Computed values

harmonic transition-state theory on RPBE//rev-vdW-DF2 predicts that the splitting of surface-bound CH2CH into surface-bound C2H2 and one hydrogen adatom on the nickel/silicon-terminated (010) face of NiSi (b the shortest axis, c the longest) has a log10 of the forward rate constant in s⁻¹ at 200 °C of 5.9, a log10 of the forward rate constant in s⁻¹ at 300 °C of 7.1, a log10 of the forward rate constant in s⁻¹ at 400 °C of 8.0 and a log10 of the backward rate constant in site⁻¹ s⁻¹ at 300 °C and unit coverages of 6.2. RPBE//rev-vdW-DF2 predicts that CH3CH2CHCH2 on Mo(110) (remark: the same calculation in rev-vdW-DF2 missed its lab check on binding energies) has a Gibbs adsorption energy within the harmonic approximation at 200 °C and 10 Pa of 0.65 eV, a Gibbs adsorption energy within the harmonic approximation at 300 °C and 10 Pa of 0.94 eV and a Gibbs adsorption energy within the harmonic approximation at 400 °C and 10 Pa of 1.22 eV. r²SCAN+rVV10 gives the reaction MoOF4 → MoF4* + O* on bare Pt(111) surface (A = 1.07 nm² per cell) (remark: not checked against measurements; its electronic state is in doubt) an adsorbed-product state energy with respect to the isolated reactants of -0.17 eV. rev-vdW-DF2 gives the conversion of cyclo[CH2CH2CH2CH2CH]* to cyclo[CH2CH2CH2CHCH]* + H* over PtSi(011) (Si-terminated, axes chosen so that b < a < c) (remark: not checked against measurements) an energy change of the surface reaction, each species adsorbed on its own of -0.26 eV. PBEsol at r²SCAN's lattice gives the Au-B pair (Au(Si)–B(Si)) in diamond cubic Si (Fd-3m) (charge 0, Cs but nearly C3v symmetry, local vibrational mode: the 2nd highest of 2) (remark: the ground state's spin is unsure; another spin is lower in r2SCAN) a harmonic mode frequency ω (64-site supercell, Brillouin zone sampled at one point) of 632 cm⁻¹. RPBE//rev-vdW-DF2 gives CH3NH(ads) → CH2NH(ads) + H(ads) on Ni-terminated δ-Ni2Si(100) (axes b < a < c) (remark: not checked against measurements) an energy change of the surface reaction, each species adsorbed on its own of 0.62 eV. rev-vdW-DF2//r²SCAN+rVV10 gives the reaction HfCp2Cl2 → C10H9Cl2Hf* + H* (by C-H scission; HfCp2Cl2 = dichlorobis(cyclopentadienyl)hafnium) at a full inhibitor layer of butanethiol (bound by BuSH → C4H9S* + ½ H2; 5.7 per nm²) on bare Ru(0001) surface (A = 1.57 nm² per cell) (remark: not checked against measurements; a surface atom is drawn up, over an unknown barrier; from a constrained structure, not a true saddle; the inhibitors move aside, over an unknown barrier) a ΔETS (vs. separated reactants) of 6.63 eV, a surface reaction barrier starting from the adsorbed state of 7.13 eV and a transition-state energy difference between the inhibited and uninhibited surfaces (inhibited − uninhibited, each at its best site) of 8.24 eV. rev-vdW-DF2 gives the reaction SiC* → C* + Si* on Si-terminated MnP-type RhSi(011) (axes b < a < c) (remark: not checked against measurements; the surface itself rearranges) an energy change of the surface reaction, each species adsorbed on its own of 0.00 eV. PBEsol gives a random distribution of Cl on the N sublattice of N1 W2 (I4_1/amd) (6.2 defects per 100 lattice sites, i.e. 19% of the N sublattice) (remark: the lattice partly rebuilt itself on relaxing; a cell changed shape, which a film might not allow; not fully relaxed) a density of 16.7 g/cm3 and a relative volume difference from the pristine crystal with the same number of sites (uncertain by 0.5 percentage points or more) of 7.4 %. CCSD(T)//PBE0-D3(BJ) gives the gas-phase reaction Ir(acac)(cod) → Ir(cod) + acac (acac: acetylacetonate, cod: 1,5-cyclooctadiene) (remark: not checked against measurements) a reaction enthalpy at 298 K of 496.0 kJ mol⁻¹. r²SCAN+rVV10 predicts that one Ti atom on a perfect GaSe monolayer without a substrate (at the global energy minimum) (remark: a lower state that displaces an atom of the sheet isn't counted) has a distance from the sheet's mid-plane of 0.00 Å, a Bader effective charge of Ti, positive for electron loss of 1.05 e, a Ti magnetic moment (Hirshfeld) of 1.35 μ_B, a total spin moment M_tot of 2 μ_B, a distance of closest approach between Ti and Ga atoms of 2.51 Å and a distance of closest approach between Ti and Se atoms of 2.78 Å. r2SCAN gives a Zn atom (with a share of the trapped electrons; neighbours O at 2.01, 2.03 and 2.04 Å; nearest metal Zn at 2.71 Å; 4.76 Å from the defect) at interstitial H (charge -1; as a hydroxyl; nearest metals In at 2.6 Å, In at 2.7 Å, In at 2.7 Å, Zn at 2.9 Å and Zn at 3.1 Å) in amorphous indium-zinc oxide (1:1 In:Zn) (remark: not checked against measurements; a learned potential made the glass; metals trap two of the electrons, and in HSE06 such forms are almost never as stable as charge +1; includes a lasting rearrangement of the glass; without the cell's charged background, about 0.2 eV higher per unit of positive charge; with the core hole its sign may differ) a ΔEB(Zn 1s, initial state) with respect to the pristine-film Zn average of 1.05 eV and an initial-state ΔBE(Zn 1s) vs. the same atom without the defect of 1.21 eV. r²SCAN+rVV10 predicts that AlMe3 adsorbed on bare 4H-SiC(11-20) (coverage 0.93 per nm², intact) has a shortest bond from adsorbate C to surface Si of 1.91 Å, a shortest bond from adsorbate Al to surface C of 1.93 Å, a largest adsorption-induced change in Al-C bond length of 0.293 Å and a largest adsorption-induced change in C-H bond length of 0.017 Å. scalar-relativistic r²SCAN predicts that a single gas-phase pair of neutral Al and Fe atoms (lowest-energy state found, separate α and β spatial orbitals) has a difference between the numbers of majority- and minority-spin electrons at 0.45 Å of 1, a difference between the numbers of majority- and minority-spin electrons at 0.5 Å of 1, a difference between the numbers of majority- and minority-spin electrons at 0.6 Å of 1, a difference between the numbers of majority- and minority-spin electrons at 0.7 Å of 1, a difference between the numbers of majority- and minority-spin electrons at 0.8 Å of 1 and a difference between the numbers of majority- and minority-spin electrons at 0.9 Å of 1. rev-vdW-DF2//r²SCAN+rVV10 predicts that the reaction [C4H7O]* + HfCl4 → Cl* + [C4H7O]HfCl3* at a full inhibitor layer of butanoic acid (bound by nPrCOOH → C4H7O* + O* + ½ H2; 4.0 per nm²) on bare W(110) surface (A = 1.48 nm² per cell) (remark: not checked against measurements) has a ΔETS (vs. separated reactants) of -0.34 eV, a surface reaction barrier starting from the adsorbed state of 0.56 eV and an adsorbed-product state energy with respect to the isolated reactants of -0.44 eV. LAK on r²SCAN geometries gives 3C-SiC (F-43m) with Ge on 3.12% of the Si sites (1.5×10²¹ cm⁻³) (periodic array of neutral dopants, at the undoped r2SCAN lattice, no spin-orbit coupling) (remark: not checked against measurements) a conduction electron group velocity as a fraction of the undoped band's at the filling level for one electron per dopant atom, corrected for folding by the dopant superlattice of 1, an unfolded CB spectral weight at EF assuming 1 e⁻ per dopant of 99 %, a Ge-derived fraction of the conduction band (CB) at the nominal Fermi level for one electron per impurity of 2.3 % and a conduction-band character from the original atom on the dopant site before substitution, at the one-electron-per-dopant Fermi level of 2.3 %. r²SCAN + Boltzmann transport with a constant relaxation time gives P2 Pt5 (C2/c) (relaxed using the r2SCAN functional, b the shortest axis and a the longest) (remark: this method missed its lab check on Hall coefficients for a constant mean free path; a component's sign depends on the scattering that is assumed) an ordinary RH at 295 K (low-field limit, directional average, negative if electron-like) of 1.83 ×10⁻¹⁰ m³/C. r2SCAN gives an O atom (neighbours Ga at 1.84 Å (which has 5 O), Zn at 1.88 Å (4 O), In at 2.09 Å (5 O); 2.75 Å from the defect) at interstitial H (charge -1; as H on metal; nearest metals In at 1.9 Å, In at 1.9 Å, Ga at 3.2 Å, Ga at 3.2 Å and Zn at 3.3 Å) in amorphous InGaZnO4 of low density (4.75 g/cm³) (remark: not checked against measurements; a learned potential made the glass; usually not the lowest form at this charge; includes a lasting rearrangement of the glass; without the cell's charged background, about 0.2 eV higher per unit of positive charge; with the core hole its sign may differ) a ΔEB(O 1s, initial state) with respect to the pristine-film O average of -0.80 eV and an initial-state ΔBE(O 1s) vs. the same atom without the defect of -1.41 eV. a collision-limit estimate on ωB97M-V//PBE0-D3(BJ) predicts that the gas-phase reaction ZrCp2F2 → ZrCp2F + F (remark: not checked against measurements) has a log10 of the upper limit to the high-pressure-limit rate constant (s⁻¹) at 200 °C of -45.8, a log10 of the upper limit to the high-pressure-limit rate constant (s⁻¹) at 300 °C of -34.7 and a log10 of the upper limit to the high-pressure-limit rate constant (s⁻¹) at 400 °C of -26.9. DD-RSH-CAM predicts that Sc on Ta's site in B-Ta2O5 (C2/c) has a closest scandium–oxygen distance, charge state 0 of 1.95 Å, a magnitude of the Sc displacement from its lattice site for defect charge 0 of 0.23 Å, a closest scandium–oxygen distance, charge state -1 of 1.99 Å, a magnitude of the Sc displacement from its lattice site for defect charge -1 of 0.17 Å, a closest scandium–oxygen distance, charge state -2 of 1.96 Å and a magnitude of the Sc displacement from its lattice site for defect charge -2 of 0.04 Å. PBE0-D3(BJ)//ωB97X-D3(BJ) predicts that dissociative ionization of gas-phase SiHCl2Br by electron impact to give SiHCl2⁺ + Br + 2e⁻ (remark: not checked against measurements) has a reaction threshold energy from thermochemistry at 0 K of 11.79 eV. r²SCAN ΔSCF on r²SCAN+rVV10 geometries predicts that an N atom (bonded to 2 H and N, and to Hf of the surface) of intact adsorbed N2H4 on amorphous HfO2 with 6.7 OH per nm² (coverage 0.84 per nm²) (remark: not checked against measurements; one small patch, and a learned potential made the glass) has a ΔBE(N 1s) vs. N bonded to 2 H and N in N2H4(g) of -0.03 eV, a N 1s chemical shift in the initial-state approximation, referenced to nitrogen bonded to 2 H and one N in the free N2H4 molecule of 1.73 eV and a N 1s final-state shift vs. N with 2 H and one N as nearest neighbors in N2H4 vapor of -1.76 eV. B2GP-PLYP-D3(BJ)//ωB97X-D3(BJ) gives the gas-phase dissociative ionization e⁻ + SiCpMe → SiCp⁺ + CH3 + 2 e⁻ (remark: not checked against measurements) a reaction threshold energy from thermochemistry at 0 K of 7.84 eV. HSE06 ΔSCF on r²SCAN+rVV10 geometries predicts that a surface O atom (bonded to 2 Si; 1.1 Å below the surface's top heavy atom; one of 5 alike) of α-quartz SiO2(10-10) with 7.6 vicinal silanols per nm² (remark: its lab check passed, but had no case like this) has an O 1s BE (vs. E_vac, one-point calibration to experiment) of 538.23 eV and a ΔEB(O 1s) relative to the substrate line of 0.14 eV.